| Compound | Symmetry | System | Functional | Remark | Result |
|---|---|---|---|---|---|
| Co₄CuTi₃ | R3̄m, #166 | neutral Co vacancy (V(Co)) (next to 6 Co, 1 Cu and 7 Ti), calculated in a cell of 32 atoms | optB88-vdW | - | density of states within about 0.4 eV of the Fermi energy 0.727 states/eV per atom |
| D022 vanadium trialuminide | - | Zr incorporated on the Al sublattice (Zr(Al)) (site 2 of 2), doped with 3.7% zirconium | SCAN+rVV10 | - | density of states within about 0.4 eV of the Fermi energy 0.304 states/eV per atom |
| Ga₈Mg₃Sr₃ | C2/m, #12 | neutral Mg-on-Sr antisite defect (Mg(Sr)) (site 1 of 2), calculated in a cell of 28 atoms | hybrid DFT (HSE06) | - | density of states within about 0.4 eV of the Fermi energy 0.267 states/eV per atom |
| Nb2TiMoC4 | I-4m2 | - | WC | - | density of states within about 0.4 eV of the Fermi energy 0.426 states/eV per atom |
| InLaPd | P31m, #157 | neutral Pd vacancy (V(Pd)) (next to 6 In and 3 La), calculated in a cell of 27 atoms | r2SCAN+SOC | - | density of states within about 0.4 eV of the Fermi energy 0.649 states/eV per atom |
| Mo₃S₅Se₃Ti | Cm, #8 | neutral Se-on-S antisite defect (Se(S)) (site 2 of 5), calculated in a cell of 24 atoms | rVV10 | - | density of states within about 0.4 eV of the Fermi energy 0.332 states/eV per atom |
| Co₄Fe | P6̄m2, #187 | Ni incorporated on the Fe sublattice (Ni(Fe)), doped with 25% nickel | DFT-PBEsol | - | density of states within about 0.4 eV of the Fermi energy 1.223 states/eV per atom; spin polarization near the Fermi level -24.62 %; net spin magnetisation per cell 31.15 Bohr magnetons; largest atomic spin magnetic moment 2.207 Bohr magnetons |
| AuGaMg₂Sr | I4mm, #107 | - | vdW-DF-C09 | - | density of states within about 0.4 eV of the Fermi energy 0.577 states/eV per atom |
| Ta2TiNb12 | I4/m | - | DFT-PBEsol | - | density of states within about 0.4 eV of the Fermi energy 1.406 states/eV per atom; modulus of rigidity (Hill average) 39.46 GPa; modulus of elasticity (Hill average) 110.4 GPa; C11 244.0 GPa; C12 162.7 GPa; C13 138.5 GPa |
| BaGePd₃ | Imma, #74 | Ga incorporated on the Ge sublattice (Ga(Ge)), substitution level 1/6 | DFT (r2SCAN) | - | density of states within about 0.4 eV of the Fermi energy 0.372 states/eV per atom |
| hexagonal BaFeO₃ | - | B incorporated on the O sublattice (B(O)) (site 1 of 2), substitution level 1/18 | DFT-PBEsol | - | density of states within about 0.4 eV of the Fermi energy 0.387 states/eV per atom; spin polarization near the Fermi level -35.20 %; net spin magnetisation per cell 18.23 Bohr magnetons; largest atomic spin magnetic moment 3.123 Bohr magnetons |
| Mg3Ir2PtIn3 | P-62m | neutral Mg vacancy, 27-atom cell | DFT-PBEsol | - | density of states within about 0.4 eV of the Fermi energy 0.448 states/eV per atom |
| CuPSr | P6̄m2, #187 | Rb incorporated on the Sr sublattice (Rb(Sr)), substitution level 1/8 | r2SCAN+SOC | - | density of states within about 0.4 eV of the Fermi energy 0.162 states/eV per atom |
| AgZn₄ | I4/mmm, #139 | - | SOGGA | doubtful | density of states within about 0.4 eV of the Fermi energy 0.264 states/eV per atom |
| L12 FePd₃ | - | Na incorporated on the Pd sublattice (Na(Pd)), substitution level 1/24 | HSE12s | - | density of states within about 0.4 eV of the Fermi energy 0.341 states/eV per atom; spin polarization near the Fermi level -25.40 %; net spin magnetisation per cell 36.36 Bohr magnetons; largest atomic spin magnetic moment 4.039 Bohr magnetons |
| Mo₅Nb₆Pt | Immm, #71 | - | DFT (r2SCAN) | - | density of states within about 0.4 eV of the Fermi energy 0.562 states/eV per atom |